## manganese disilicide [I4/mmm, No. 139]
LDA results
density of states within about 0.2 eV of the Fermi level: 0.357 states/eV per atom
mean Fermi velocity: 3.782 10⁵ m/s
spin polarisation near the Fermi level: 51.92 %
largest spin moment on one atom: 0.918 μB
magnetocrystalline anisotropy (positive for an easy axis): 0.010 meV/atom
magnetocrystalline anisotropy per volume (positive for an easy axis): 0.133 MJ/m³

## GeBiSbTe₄, 2D form
LDA results
electron affinity: 4.5 eV

## Ba2AgO3 [Immm], C substituting for O (next to 2 Ag), 1 in 15
PBEsol results
density of states within about 0.4 eV of the Fermi level: 0.261 states/eV per atom

## Ag$_{2}$CuIn$_{4}$ [C2/m, No. 12], (001)-oriented surface, 10.8 Å thick film
PBEsol results
surface energy: 0.7 J/m2

## HfPdSi [Pnma, No. 62], tantalum-on-hafnium substitution (TaHf), sublattice concentration 1/16
r2SCAN+D3(BJ) results
substitution energy: 1.2 eV

## TaTcIrAl [F$\bar{4}$3m, No. 216], niobium-on-tantalum substitution (NbTa), with 12.5% niobium
AM05 results
density of states within about 0.4 eV of the Fermi level: 0.096 states/eV per atom

## delafossite copper indium oxide [R$\bar{3}$m, No. 166], beryllium-on-indium substitution (BeIn), sublattice concentration 1/7
AM05 results
remark: doubtful
net spin moment of the cell: 0.000 μB
largest spin moment on one atom: 0.000 μB

## Ta$_{3}$MoAs$_{4}$P$_{4}$ [Cm, No. 8], niobium-on-tantalum substitution (NbTa) (next to 5 As, 3 P and 3 Ta), sublattice concentration 1/9
r²SCAN results
substitution energy: -0.2 eV

## Mg$_{3}$ZrCu$_{4}$ [R$\bar{3}$m, No. 166], titanium-on-zirconium substitution (TiZr), sublattice concentration 1/4
PBEsol results
substitution energy: 0.3 eV

## ZrCu$_{2}$Ga [P6$_{3}$/mmc, No. 194]
r²SCAN results
formation energy: -0.4 eV/atom

## AgCu$_{8}$ [C2/m, No. 12]
r²SCAN results
density of states within about 0.4 eV of the Fermi level: 0.283 states/eV per atom

## Hf3Zr3GaSb2 [P-62m], (10-10) surface, 6.5 Å film
HSE06 results
work function: 3.8 eV

## HfRh$_{2}$Ga [P4/mmm, No. 123], neutral nitrogen interstitial ($\mathrm{N_{i}}$), 32-site supercell
HSE12s results
density of states within about 0.4 eV of the Fermi level: 0.298 states/eV per atom

## SrNi$_{2}$Sb$_{2}$ [P4/nmm, No. 129], (100)-oriented surface, 4.5 Å thick film
PET-OMat-S (machine-learned potential) results
surface energy: 0.6 J/m2

## Sn$_{4}$GeS$_{4}$Se$_{6}$ [P3m1, No. 156], neutral sulfur vacancy defect (VS) (site 1 of 4), 45-site supercell
r2SCAN0 results
remark: doubtful: the cell, or its vacuum, may be too small for this result
computed widest gap near the Fermi level: 1.865 eV
computed gap between filled and empty levels: 1.865 eV

## MnPt$_{2}$Se$_{6}$, neutral selenium vacancy defect (VSe) (next to 1 Mn and 2 Pt) in a sheet, 27-site supercell
PBEsol results
remark: doubtful
computed gap between filled and empty levels: 0.158 eV